Simulation summary

Crystal; Symmetry; Method; Volume-normalised absorption cross-section of a small spherical particle in water over 400–700 nm [μm²/μm³]; Volume-normalised absorption cross-section of a small spherical particle in water over 700–1350 nm [μm²/μm³]
rhombohedral ScAg₂Zn₉; R-3m; r2SCAN meta-GGA; 9.5; 4.1
L12 Pt3Pb; Pm-3m; r2SCAN meta-GGA; 7.5; 2.2
tetragonal MgZr₂Ga₂; P4/mbm; r2SCAN meta-GGA; 16; 4.1
orthorhombic BaSc₄S₆; Cmcm; r2SCAN meta-GGA; 5.9; 19
monoclinic Mg₃Ag₄Al₂; C2/m; r2SCAN meta-GGA; 10; 4.4
orthorhombic Mg₁₄GaAl; Amm2; r2SCAN meta-GGA; 4.7; 1.2
rhombohedral ScTaMn₄; R3m; r2SCAN meta-GGA; 12; 4.2
tetragonal Ca₂Cu₄AgGa₃; P-4m2; r2SCAN meta-GGA; 31; 2.9
HfMo2; I4/mmm; r2SCAN meta-GGA; 8.8; 4.7
LiPaAsO; P4/nmm; r2SCAN meta-GGA; 9.6; 7.2
Pd4GaBi; Pmna; r2SCAN meta-GGA; 18; 4.8
hexagonal La₃Si₅; P-62c; r2SCAN meta-GGA; 14; 4.4